Computed values

| crystal | system | method | remark | result |
|---|---|---|---|---|
| Ge(110) with one F bonded to every outermost Ge atom | etch step (*Ge)GeF3 + F(g) → *Ge• + GeF4(g) (F• breaking the last Ge-Ge back bond; once the site has reacted with 2 F2), surface unit cell of 1.36 nm² | r2SCAN+rVV10 | this method missed its lab check on barriers; no saddle was found; semilocal DFT tends to lower or remove radicals' barriers | activation barrier (from the start of the path) 0.00 eV |
| α-cristobalite SiO2(101) with 4.9 single silanols per nm² | reaction O-WCl4* + NH3 → O-WCl3(NH2)* + HCl (co-reactant's ligand exchange; following O-H* + WCl5 → O-WCl4* + HCl; the grafted W is bonded to one O and one OH of the surface), 1.63 nm² cell | HSE06-D3(BJ)//r2SCAN+rVV10 with a ωB97M-V cluster correction | r2SCAN+rVV10 missed its lab check on barriers; a lower path may exist; the saddle may be that of another motion | activation barrier (from the adsorbed state) 1.57 eV; transition-state energy (relative to the separated reactants) -0.10 eV; reverse barrier (from the adsorbed products) 0.30 eV; overall barrier (largest rise from any state to a later one, desorption included) 1.74 eV |